MnGeO3 (space group C2/c), substitutional bismuth impurity at the germanium site (Bi_Ge), 1 out of 8 by DFT-r2SCAN (remark: not the ground state) -> total magnetization of the cell 39 μB, maximum atom-resolved spin moment 4.365 μB